Relaxed structures from a DFT study of CHCHCH adsorbed on Al-terminated Ni2Al3(10-11)

They can include metastable forms and reference structures, such as a clean host or a free molecule. Learned potentials proposed many of the starting structures, and made any amorphous part.

A slab (Al60C3H3Ni30), relaxed in rev-vdW-DF2 with the first 50 atoms held:
96
Lattice="11.7163 0 0 -5.5533 10.3166 0 0 0 25" pbc="T T F"
Al 5.361 1.13 6
Al 1.908 3.193 6
Al -1.546 5.256 6
Al 6.716 7.32 6
Al 3.262 9.383 6
Al 2.685 0.572 6.107
Al 8.154 1.882 6.054
Al -0.769 2.635 6.107
Al 4.7 3.946 6.054
Al 7.493 4.698 6.107
Al 1.246 6.009 6.054
Al 4.039 6.762 6.107
Al -2.208 8.072 6.054
Al 0.585 8.825 6.107
Al 6.055 10.136 6.054
Ni 9.837 0.777 7.418
Ni 6.383 2.841 7.418
Ni 2.929 4.904 7.418
Ni -0.524 6.967 7.418
Ni -3.978 9.031 7.418
Ni 7.162 0.221 7.528
Ni 3.708 2.284 7.528
Ni 0.254 4.348 7.528
Ni -3.2 6.411 7.528
Ni 5.063 8.474 7.528
Al 2.598 0.427 8.839
Al -0.856 2.49 8.839
Al 7.407 4.553 8.839
Al 3.953 6.617 8.839
Al 0.499 8.68 8.839
Al 5.391 1.179 8.892
Al 8.184 1.932 8.946
Al 1.937 3.243 8.892
Al 4.73 3.995 8.946
Al -1.517 5.306 8.892
Al 1.276 6.059 8.946
Al 6.746 7.369 8.892
Al -2.178 8.122 8.946
Al 3.292 9.433 8.892
Al 6.085 10.185 8.946
Ni 7.074 0.074 10.257
Ni 3.62 2.138 10.257
Ni 0.166 4.201 10.257
Ni -3.287 6.264 10.257
Ni 4.975 8.328 10.257
Ni 0.945 1.582 10.366
Ni 9.207 3.645 10.366
Ni 5.753 5.708 10.366
Ni 2.299 7.771 10.366
Ni -1.155 9.835 10.366
Al -2.261 7.984 11.616
Al 5.992 10.038 11.612
Al 2.61 0.436 11.675
Al 8.121 1.809 11.656
Al -0.83 2.534 11.748
Al 4.631 3.866 11.654
Al 7.429 4.573 11.73
Al 1.178 5.914 11.68
Al 3.954 6.62 11.727
Al 0.516 8.711 11.679
Al 5.424 1.233 11.756
Al 1.944 3.27 11.81
Al -1.491 5.346 11.8
Al 6.764 7.398 11.758
Al 3.309 9.468 11.766
Ni 0.835 1.348 13.108
Ni -1.263 9.687 13.131
Ni 5.641 5.513 13.201
Ni -0.478 7.105 13.169
Ni 2.193 7.612 13.183
Ni -3.924 9.079 13.22
Ni 9.873 0.824 13.252
Ni 6.429 2.933 13.277
Ni 9.165 3.473 13.313
Ni 2.892 4.971 13.362
Al 2.692 0.59 14.42
Al 7.974 1.591 14.425
Al 4.525 3.705 14.446
Al -2.319 7.859 14.395
Al 0.597 8.919 14.428
Al 5.904 9.822 14.374
Al 5.306 1.134 14.455
Al 7.526 4.733 14.511
Al 4.082 6.816 14.48
Al 6.746 7.272 14.458
Al 3.249 9.35 14.481
Al -0.76 2.489 14.551
Al 1.875 3.1 14.55
Al -1.547 5.324 14.556
Al 1.112 5.957 14.558
C 0.444 2.995 16.097
C -0.124 5.4 16.081
H 0.698 2.139 16.741
H -0.341 6.273 16.716
C 0.197 4.209 16.762
H 0.268 4.233 17.862

A slab (Al60C3H3Ni30), relaxed in rev-vdW-DF2 with the first 50 atoms held:
96
Lattice="11.7163 0 0 -5.5533 10.3166 0 0 0 25" pbc="T T F"
Al 5.361 1.13 6
Al 1.908 3.193 6
Al -1.546 5.256 6
Al 6.716 7.32 6
Al 3.262 9.383 6
Al 2.685 0.572 6.107
Al 8.154 1.882 6.054
Al -0.769 2.635 6.107
Al 4.7 3.946 6.054
Al 7.493 4.698 6.107
Al 1.246 6.009 6.054
Al 4.039 6.762 6.107
Al -2.208 8.072 6.054
Al 0.585 8.825 6.107
Al 6.055 10.136 6.054
Ni 9.837 0.777 7.418
Ni 6.383 2.841 7.418
Ni 2.929 4.904 7.418
Ni -0.524 6.967 7.418
Ni -3.978 9.031 7.418
Ni 7.162 0.221 7.528
Ni 3.708 2.284 7.528
Ni 0.254 4.348 7.528
Ni -3.2 6.411 7.528
Ni 5.063 8.474 7.528
Al 2.598 0.427 8.839
Al -0.856 2.49 8.839
Al 7.407 4.553 8.839
Al 3.953 6.617 8.839
Al 0.499 8.68 8.839
Al 5.391 1.179 8.892
Al 8.184 1.932 8.946
Al 1.937 3.243 8.892
Al 4.73 3.995 8.946
Al -1.517 5.306 8.892
Al 1.276 6.059 8.946
Al 6.746 7.369 8.892
Al -2.178 8.122 8.946
Al 3.292 9.433 8.892
Al 6.085 10.185 8.946
Ni 7.074 0.074 10.257
Ni 3.62 2.138 10.257
Ni 0.166 4.201 10.257
Ni -3.287 6.264 10.257
Ni 4.975 8.328 10.257
Ni 0.945 1.582 10.366
Ni 9.207 3.645 10.366
Ni 5.753 5.708 10.366
Ni 2.299 7.771 10.366
Ni -1.155 9.835 10.366
Al 1.216 5.931 11.617
Al -2.246 7.992 11.64
Al 2.62 0.462 11.741
Al 8.097 1.825 11.655
Al -0.863 2.501 11.71
Al 1.938 3.287 11.726
Al 4.635 3.837 11.678
Al 7.44 4.586 11.746
Al 3.966 6.673 11.743
Al 0.523 8.695 11.695
Al 6.01 10.037 11.661
Al 5.427 1.22 11.78
Al -1.466 5.348 11.755
Al 6.785 7.394 11.795
Al 3.304 9.491 11.773
Ni 5.643 5.56 13.048
Ni 2.963 4.948 13.142
Ni 0.836 1.394 13.191
Ni -0.42 7.072 13.223
Ni -1.25 9.672 13.187
Ni 9.888 0.862 13.29
Ni 6.386 2.967 13.339
Ni 9.073 3.457 13.284
Ni 2.198 7.554 13.271
Ni -3.924 9.078 13.289
Al 1.063 5.616 14.345
Al 7.903 1.504 14.39
Al -0.663 2.775 14.433
Al 2.051 3.101 14.39
Al -1.582 5.294 14.439
Al -2.31 7.815 14.401
Al 0.682 9.013 14.413
Al 2.656 0.521 14.542
Al 5.183 1.249 14.472
Al 6.652 7.295 14.547
Al 3.366 9.27 14.463
Al 5.938 9.904 14.466
Al 7.453 4.76 14.55
Al 4.011 6.595 14.63
Al 4.609 3.986 14.659
C 6.968 6.001 16.144
C 4.498 5.386 16.227
C 5.783 5.564 16.797
H 7.818 6.151 16.822
H 3.724 5.106 16.957
H 5.887 5.327 17.869
